DFT results

According to HSE06 on r²SCAN geometries, an O atom (bonded to 4 In; 3.12 Å from the defect) at an O vacancy (charge 0; the missing O was bonded to 2 In and 2 Zn; nearest metals In at 1.7 Å, Zn at 1.7 Å, In at 2.4 Å, Zn at 2.7 Å and Zn at 3.1 Å) in amorphous mixed oxide of indium, gallium and zinc in the atomic proportions 5:1:6 (remark: such values missed their lab check; a learned potential made the glass; the sign means little, as η is near 1) has a ¹⁷O quadrupole coupling constant (C_Q) of 1.86 MHz.
At the HSE06 on r²SCAN geometries level, an O atom (bonded to 1 In, 1 Ga and 1 Zn; 2.86 Å from the defect) at an O vacancy (charge 0; the missing O was bonded to 3 In; nearest metals In at 1.7 Å, In at 2.0 Å, In at 2.3 Å, Ga at 3.0 Å and Ga at 3.5 Å) in amorphous mixed oxide of indium, gallium and zinc in the atomic proportions 3:2:1 (remark: such values missed their lab check; a learned potential made the glass) shows a ¹⁷O quadrupole coupling constant (C_Q) of 3.35 MHz.
At the LAK on r²SCAN geometries level, an O atom (bonded to 2 Ga and 1 Zn; 3.56 Å from the defect) at interstitial H (charge +1; as a hydroxyl; nearest metals Ga at 2.4 Å, Zn at 2.6 Å, In at 3.0 Å, Ga at 3.1 Å and Zn at 3.3 Å) in amorphous mixed oxide of indium, gallium and zinc in the atomic proportions 1:3:2 (remark: such values missed their lab check; a learned potential made the glass) shows a ¹⁷O quadrupole coupling constant (C_Q) of 5.21 MHz.
According to r2SCAN, an O atom (bonded to 1 Ga and 2 Zn; 2.65 Å from the defect) at interstitial H (charge +1; as a hydroxyl; nearest metals Ga at 2.4 Å, Ga at 2.4 Å, Zn at 2.5 Å, Zn at 2.6 Å and Zn at 2.9 Å) in a-Ga-Zn-O (cation ratio Ga:Zn = 1:1) (remark: such values missed their lab check; a learned potential made the glass) has a ¹⁷O quadrupole coupling constant (C_Q) of 6.13 MHz and an asymmetry parameter of the nuclear quadrupole interaction of 0.44.
At the HSE06 on r²SCAN geometries level, an O atom (bonded to 1 Ga and 3 Zn; 2.86 Å from the defect) at an O vacancy with one H 3.9 Å away (charge -1; as H on metal; the missing O was bonded to 1 Ga and 3 Zn; the metals nearest to the vacant site are Zn at 1.5 Å, Zn at 1.6 Å, Zn at 1.8 Å, Zn at 2.0 Å and Zn at 3.3 Å) in a-Ga-Zn-O (cation ratio Ga:Zn = 1:2) (remark: such values missed their lab check; a learned potential made the glass; metals trap two of the electrons, and in HSE06 such forms are almost never as stable as charge +1) shows a ¹⁷O quadrupole coupling constant (C_Q) of 4.12 MHz.
At the r2SCAN level, an O atom (bonded to 1 In, 1 Ga and 2 Zn at 1.88 to 2.18 Å) in amorphous mixed oxide of indium, gallium and zinc in the atomic proportions 1:3:6 (defect-free, quenched sample 5) (remark: such values missed their lab check; a learned potential made the glass) shows a ¹⁷O quadrupole coupling constant (C_Q) of 2.29 MHz and an asymmetry parameter of the nuclear quadrupole interaction of 0.49.
At the HSE06 on r²SCAN geometries level, an O atom (bonded to 1 In and 2 Ga; 3.40 Å from the defect) at an O vacancy with one H 3.6 Å away (charge -1; as H on metal; the missing O was bonded to 1 In and 2 Ga; the metals nearest to the vacant site are In at 1.5 Å, Ga at 1.7 Å, In at 2.5 Å, Ga at 3.0 Å and Ga at 3.3 Å) in amorphous In-Ga oxide (In:Ga = 1:2) (remark: such values missed their lab check; a learned potential made the glass; metals trap two of the electrons, and in HSE06 such forms are almost never as stable as charge +1) shows a ¹⁷O quadrupole coupling constant (C_Q) of 6.14 MHz.
According to r2SCAN, an O atom (bonded to 3 Ga; 3.72 Å from the defect) at interstitial H (charge +1; as a hydroxyl; nearest metals Ga at 2.4 Å, Zn at 2.5 Å, Ga at 2.6 Å, Ga at 3.0 Å and Ga at 3.1 Å) in a-Ga-Zn-O (cation ratio Ga:Zn = 2:1) (remark: such values missed their lab check; a learned potential made the glass) has a ¹⁷O quadrupole coupling constant (C_Q) of 6.14 MHz and an asymmetry parameter of the nuclear quadrupole interaction of 0.69.
According to LAK on r²SCAN geometries, an O atom (bonded to 1 In, 1 Ga and 1 Zn; 3.40 Å from the defect) at interstitial H (charge +1; as a hydroxyl; nearest metals Zn at 2.4 Å, Ga at 2.4 Å, In at 2.6 Å, In at 2.6 Å and In at 2.7 Å) in amorphous mixed oxide of indium, gallium and zinc in the atomic proportions 1:2:1 (remark: such values missed their lab check; a learned potential made the glass) has a ¹⁷O quadrupole coupling constant (C_Q) of 2.72 MHz.
According to HSE06 on r²SCAN geometries, an O atom (bonded to 3 In; to 3 In and 1 Zn without the defect; 3.94 Å from the defect) at an O vacancy (charge +2; the missing O was bonded to 3 In and 1 Zn; nearest metals Zn at 2.1 Å, In at 2.4 Å, In at 2.5 Å, In at 3.0 Å and Zn at 3.7 Å) in a-In-Zn-O (cation ratio In:Zn = 2:1) (remark: such values missed their lab check; a learned potential made the glass; includes a lasting rearrangement of the glass) has a ¹⁷O quadrupole coupling constant (C_Q) of 4.67 MHz.
According to HSE06 on r²SCAN geometries, an O atom (bonded to 3 In and 1 Ga; 3.30 Å from the defect) at interstitial H (charge -1; as a hydroxyl; nearest metals Ga at 2.3 Å, Ga at 2.6 Å, In at 2.6 Å, Ga at 2.6 Å and In at 2.7 Å) in amorphous In-Ga oxide (In:Ga = 1:1) (remark: such values missed their lab check; a learned potential made the glass; metals trap two of the electrons, and in HSE06 such forms are almost never as stable as charge +1; includes a lasting rearrangement of the glass) has a ¹⁷O quadrupole coupling constant (C_Q) of 1.81 MHz.
According to HSE06 on r²SCAN geometries, an O atom (bonded to 3 In; 2.82 Å from the defect) at an O vacancy (charge 0; the missing O was bonded to 2 In and 1 Ga; nearest metals In at 1.7 Å, Ga at 1.9 Å, In at 2.4 Å, In at 3.4 Å and In at 3.4 Å) in a-In-Ga-O (cation ratio In:Ga = 2:1) (remark: such values missed their lab check; a learned potential made the glass; it may ionize in a larger cell) has a ¹⁷O quadrupole coupling constant (C_Q) of 5.32 MHz.
According to LAK on r²SCAN geometries, an O atom (bonded to 4 Zn; 3.40 Å from the defect) at interstitial H (charge -1; as a hydroxyl; nearest metals In at 2.5 Å, Zn at 2.5 Å, Zn at 2.6 Å, Zn at 2.6 Å and Zn at 2.7 Å) in a-In-Zn-O (cation ratio In:Zn = 1:3) (remark: such values missed their lab check; a learned potential made the glass; it may ionize in a larger cell; metals trap two of the electrons, and in HSE06 such forms are almost never as stable as charge +1; includes a lasting rearrangement of the glass) has a ¹⁷O quadrupole coupling constant (C_Q) of 1.41 MHz.
According to r2SCAN, an O atom (bonded to 3 In and 1 Zn at 1.97 to 2.17 Å) in amorphous In-Ga-Zn oxide (In:Ga:Zn = 4:1:1) (defect-free, quenched sample 6) (remark: such values missed their lab check; a learned potential made the glass) has a ¹⁷O quadrupole coupling constant (C_Q) of 2.00 MHz and an asymmetry parameter of the nuclear quadrupole interaction of 0.18.
According to LAK on r²SCAN geometries, an O atom (bonded to 1 In and 2 Ga; 3.22 Å from the defect) at an O vacancy (charge 0; the missing O was bonded to 1 In and 2 Ga; nearest metals Ga at 1.6 Å, In at 1.7 Å, Ga at 2.2 Å, Zn at 2.9 Å and In at 3.1 Å) in amorphous mixed oxide of indium, gallium and zinc in the atomic proportions 2:3:1 (remark: such values missed their lab check; a learned potential made the glass) has a ¹⁷O quadrupole coupling constant (C_Q) of 4.73 MHz.
According to HSE06 on r²SCAN geometries, an O atom (bonded to 3 Ga; 2.65 Å from the defect) at an O vacancy holding one H (charge +1; as H on metal; the missing O was bonded to 2 Ga and 1 Zn; nearest metals Ga at 2.0 Å, Ga at 2.0 Å, Zn at 2.6 Å, Ga at 3.1 Å and Ga at 3.3 Å) in amorphous Ga-Zn oxide (Ga:Zn = 5:1) (remark: such values missed their lab check; a learned potential made the glass) has a ¹⁷O quadrupole coupling constant (C_Q) of 6.41 MHz.